First-principles data

MoRu3 (space group P63/mmc); r2SCAN+rVV10; average DOS within approximately ±0.2 eV of the Fermi level: 0.962 states/eV per atom
Ba2MgCdZn2Se6 (space group C2/m), +0.8% biaxial strain in the (010) plane; MVS; calculated E_g^dir: 2.783 eV
MgCu2Sn2 (space group C2/m); MACE-MPA-0 (machine-learned potential); atomic volume: 20.6 Å3/atom
AlInAsBi (space group Pmm2); PBEsol; G_H: 22.80 GPa; isotropic Young's modulus in the Voigt–Reuss–Hill (VRH) scheme: 59.21 GPa; Poisson's ratio (Hill): 0.299; polycrystalline longitudinal elastic wave velocity v_l: 3.658 km/s; polycrystalline transverse sound velocity: 1.960 km/s; Debye temperature from elastic constants: 210.2 K
MgHf2C (space group R3m); r²SCAN; basal-plane ρλ: 12.48 10⁻¹⁶ Ω m²; (ρλ)_c: 29.76 10⁻¹⁶ Ω m²
ZnSc2Hf (space group P4/mmm), on the lattice of MgSc2Hf; r²SCAN; average DOS within approximately ±0.2 eV of the Fermi level: 1.036 states/eV per atom; mean Fermi velocity ⟨v_F⟩: 2.523 10⁵ m/s; direction-averaged Drude plasma frequency: 3.128 eV; ħω_p,ab: 3.518 eV; unscreened plasma frequency along c: 2.148 eV; orientation-averaged ρλ product: 15.35 10⁻¹⁶ Ω m²
ZnGeS2 (space group P3m1); r2SCAN+rVV10; average electron effective mass: 0.35 m_0
Ba2AgCuSb2 (space group P-6m2); r²SCAN; theoretical density: 6.224 g cm⁻³; average nearest-neighbor distance: 3.027 Å; length of lattice vector a: 4.745 Å; unit-cell edge length c: 9.437 Å; mean distance d_avg of the 3 nearest atoms from the Sb site: 2.739 Å
Cd3Se2Te (space group P3m1), +3% biaxial strain in the (0001) plane, other dimensions held; bond-order (force field); total energy per atom referenced to zero strain: 16.46 meV/atom; mean in-plane stress (negative in compression): 2.807 GPa
Ca4AlAs (space group P4/mmm); r2SCAN+D3(BJ); calculated electronic band gap: 0.00 eV
Cd3MgSeTe3 (space group Pmm2); PBEsol (remark: doubtful); ε_∞ (isotropic average): 7.710; orientation-averaged phonon thermal conductivity at 300 K: 3.947 W/m-K; isotopically pure lattice thermal conductivity κ_pure at 300 K, averaged over x, y and z: 3.998 W/m-K; polarization-averaged long-wavelength refractive index: 2.777
TaNb2TiN4 (space group P3m1), on the lattice of TaNb2VN4; PBEsol; electrical resistivity at 300 K: 30.9 μΩ-cm
Cs2SnCl3I (space group I4mm); HSE06; calculated E_g^dir: 2.139 eV
PtZnAu2 (space group I4/mmm); PET-OMAD-S (machine-learned potential); ΔH_f: -0.22 eV/atom
ZrSc2Pt3Pd3In3 (space group Imm2), +1% biaxial strain in the (100) plane; r²SCAN; maximum first-shell bond length around platinum: 2.888 Å; out-of-plane strain normal to (100): -0.991 %
Ba3Mg4O7 (space group Immm); r²SCAN; theoretical density: 4.413 g cm⁻³; average nearest-neighbor distance: 2.160 Å; length of lattice vector a: 3.535 Å; lattice parameter b: 4.657 Å; unit-cell edge length c: 28.40 Å; mean distance d_avg of the 6 nearest atoms from the Mg site: 2.385 Å